Computed values

- ZrF4(s) (C2/c), etch reaction ZrF4(s) + HI(g) → ZrF3I(g) + HF(g): RPBE//r²SCAN+rVV10 (remark: only r2SCAN+rVV10 has a lab check's verdict) net reaction energy per atom removed 0.73 eV
- the gas-phase dissociative electron attachment e⁻ + W(tBu)Cl5 → W(tBu)Cl4 + Cl⁻: r²SCAN-D4//ωB97X-D3(BJ) (remark: not checked against measurements) minimum energy thermochemically required for the reaction at 0 K -1.45 eV
- AlN (wurtzite), Mg content 25% and Zr content 25% of cation sites, unstressed, one Al24Mg12Zr12N48 SQS, uniform polarity inversion across the flat-layer hexagonal state: r²SCAN+rVV10 (remark: not checked against measurements) polarisation switching barrier 46.5 meV per formula unit, energy of the switched state referenced to the as-built state, dopants staying on the same sites -2.4 meV per formula unit, half of the polarisation reversal 2P_s along the c-axis 99.2 μC/cm²
- a-InGaZnO (In:Ga:Zn = 2:1:1), O atom (bonded to 2 In and 2 Zn; 3.13 Å from the defect) at an O vacancy holding two H (charge 0; as two H on metals; the missing O was bonded to 2 In and 2 Zn; nearest metals Zn at 2.0 Å, In at 2.1 Å, In at 2.2 Å, Zn at 2.5 Å and Zn at 3.4 Å): HSE06 on r²SCAN geometries (remark: such values missed their lab check; a learned potential made the glass; the sign means little, as η is near 1) ¹⁷O quadrupole coupling constant (C_Q) -2.18 MHz